Simulation summary

We ran r²SCAN+rVV10 on PdKRbSe2 (#44) and found that its electron occupation of the 4p subshell per selenium atom is 4.9 and its DOS-weighted average of E − E_VBM over occupied Se 4p states is -2.06 eV.